{"formula": "Pb3HfO8", "sg": "C2/c", "xc": "HSE06", "net spin moment [μB/atom]": 0.00}
{"formula": "Mg2CdF6", "sg": "P42/mnm", "xc": "HSE06", "calculated energy gap [eV]": 7.02}
{"formula": "Ba2CuScO4", "sg": "P4/mmm", "xc": "HSE06", "calculated smallest valence-to-conduction band separation at the same k-point [eV]": 3.54, "calculated band gap with SOC [eV]": 3.41, "D_calc [g/cm^3]": 5.46, "decomposition energy (negative if stable) [meV atom⁻¹]": -41}
{"formula": "(10-10) ThCo2Be3Al6 surface", "sg": "P6/mmm", "case": "non-spin-polarized", "xc": "r2SCAN", "surface energy [J m-2]": 1.66}
{"formula": "orthorhombic ZnGeN2", "sg": "Pna21", "xc": "HSE06", "calculated smallest valence-to-conduction band separation at the same k-point [eV]": 3.28, "calculated band gap with SOC [eV]": 3.28, "D_calc [g/cm^3]": 6.06, "decomposition energy (negative if stable) [meV atom⁻¹]": -201, "experimental value": "band gap = 3.4 eV (direct), band gap = 3.4 eV (photoluminescence)"}
{"formula": "ordered Sn0.75Ge0.25S2", "sg": "R-3m", "xc": "r²SCAN+rVV10", "cell volume per atom [Å³/atom]": 22.5}
{"formula": "KSr5Mn6O18", "sg": "P63/mcm", "xc": "r²SCAN+U", "heat of formation [eV atom⁻¹]": -2.39}
{"formula": "ZrGeSi", "sg": "Cmcm", "xc": "r2SCAN", "heat of formation [eV atom⁻¹]": -0.63}
{"formula": "TaOI2", "sg": "Pmmn", "xc": "HSE06", "calculated smallest valence-to-conduction band separation at the same k-point [eV]": 1.91, "D_calc [g/cm^3]": 6.25}
{"formula": "KSmTe2", "sg": "R-3m", "xc": "DD-r²SCANH", "remark": "4f levels left out", "minimum direct energy gap less the fundamental gap with the dielectric-dependent hybrid DD-r²SCANH [eV]": 0.91}
{"formula": "alpha-Bi2O2(SeO3)", "xc": "r²SCAN+rVV10", "bulk modulus B [GPa]": 51}
{"formula": "Na5SiP3", "sg": "P21/c", "xc": "GW (G₀W₀@r²SCAN)", "calculated energy gap [eV]": 2.53}
{"formula": "(100) NaTlSnO4 surface", "sg": "Pnma", "case": "on: anion", "xc": "r2SCAN", "E_ads(H) on an anion [eV]": -0.64}
{"formula": "(20-1) Pt3GeO8 surface", "sg": "C2/m", "xc": "r2SCAN", "surface energy [J m-2]": 1.63}
{"formula": "ScVSi", "sg": "P4/nmm", "xc": "r2SCAN", "cell volume per atom [Å³/atom]": 16.6}
{"formula": "(01-15) LuScZrWRu4 surface", "sg": "R3m", "xc": "r2SCAN", "surface energy [J m-2]": 2.27}
{"formula": "SrV4O8", "sg": "C2/m", "xc": "r²SCAN+U", "calculated energy gap [eV]": 0.48}
{"formula": "Cs6InAs3", "sg": "P21/m", "xc": "r²SCAN+rVV10", "heat of formation [eV atom⁻¹]": -0.61}
{"formula": "Ba2HfZrN4", "sg": "Pmma", "xc": "r2SCAN", "D_calc [g/cm^3]": 6.89, "decomposition energy (negative if stable) [meV atom⁻¹]": 0, "E_coh [eV atom⁻¹]": 5.96}
{"formula": "(100) In2Cr3O12 surface", "sg": "P213", "case": "non-spin-polarized", "xc": "r2SCAN", "surface energy [J m-2]": 0.62}
{"formula": "(011) Gd2Zr2O7 surface", "sg": "Amm2", "xc": "r2SCAN", "surface energy [J m-2]": 1.14}
{"formula": "CoCrO3", "sg": "R-3", "xc": "HSE06", "heat of formation [eV atom⁻¹]": -1.80}
{"formula": "(111) LaNbO4 surface", "sg": "Pbcn", "xc": "r²SCAN+rVV10", "valence band maximum below the vacuum level [eV]": 6.97}
{"formula": "Ti12O23", "sg": "C2/m", "xc": "r2SCAN", "heat of formation [eV atom⁻¹]": -3.30}